| formula | symmetry | system | functional | remark | result |
|---|---|---|---|---|---|
| (2×1) Si(001) with H termination everywhere else | - | band of the scissor of BH2 bonded to Ge and Si (one mode per cell) at the reacting site after the step B2H6(g) → BH3* + BH3(g) (at the two atoms of one dimer (bare Si and bare Ge)), simulation cell of 2.4 nm² | r2SCAN+rVV10 | the product may have lower forms | wave number (harmonic) 1062 cm⁻¹; harmonic freq. (deuterated, H → D) 790 cm⁻¹ |
| α-quartz SiO2 | P3_221 | H-Zr pair (H_i–Zr_Si), charge -1, C1 symmetry, local vibrational mode: the highest of 4, mainly a stretch of Zr-H | r²SCAN | - | wave number within the harmonic approximation 1627 cm⁻¹; harmonic frequency calculated in the 72-atom host supercell with one k-point 1607 cm⁻¹ |